Calculated properties

Formula	Symmetry	Case	Theory	Remark	Result
monoclinic MgAu2Al	No. 8	-	DFT (r2SCAN)	-	lattice parameter a 9.292 Å; cell parameter along the b axis 3.358 Å; unit-cell edge length c 4.491 Å; mass per unit volume 10.88 g cm⁻³; average nearest-neighbour interatomic distance 2.675 Å; ∠(a, c) of the conventional cell 104.1 °
trigonal Ti2Mo3WC3	No. 156	-	DFT (PBEsol)	-	electron-phonon resistivity at 300 K 23.1 μΩ·cm
monoclinic Zr2NiPb	No. 11	-	vdW-DF-C09	doubtful: it includes the strain energy of another functional's geometry	formation energy -0.23 eV/atom
tetragonal ScTiAuGa	No. 99	-	MACE-MPA-0 (machine-learned potential)	without LO-TO splitting	maximum zone-center phonon frequency (no LO-TO splitting) 212 cm⁻¹
orthorhombic SrAgPO4	No. 63	-	DFT (PBEsol)	-	calculated VBM–CBM gap 1.89 eV
L12 MnNi3	-	-	DFT (r2SCAN)	without LO-TO splitting	maximum zone-center phonon frequency (no LO-TO splitting) 299 cm⁻¹
orthorhombic ordered Ga0.25In0.5Al0.25N	No. 65	-	HSE12s	-	calculated VBM–CBM gap 2.01 eV
tetragonal Ti2PdSi2	No. 127	-	TPSS	-	density of states within about 0.2 eV of the Fermi energy 0.506 states/eV per atom
GaAlPSb	P3m1	-	DFT (PBEsol)	-	polycrystalline shear modulus in the Voigt-Reuss-Hill approximation 36.79 GPa; Young's modulus (Voigt–Reuss–Hill average) 93.12 GPa; C11 122.0 GPa; C12 43.93 GPa; C13 31.04 GPa
cubic Na3AuO	No. 221	-	MACE-MPA-0 (machine-learned potential)	without LO-TO splitting	maximum zone-center phonon frequency (no LO-TO splitting) 297 cm⁻¹
orthorhombic Cu2CdSiSe4	No. 31	uniaxial strain ∥ [100]: +1%	hybrid DFT (HSE06)	-	lowest zone-centre optic mode frequency (negative when imaginary) 43.17 cm⁻¹
tetragonal ordered MgMnSi0.75Ge0.25	No. 107	uniaxial strain ∥ [110]: +1.5%	rev-vdW-DF2	not the ground state; doubtful: the result may owe much to the strain of another method's geometry	net magnetization 0.68 μB per atom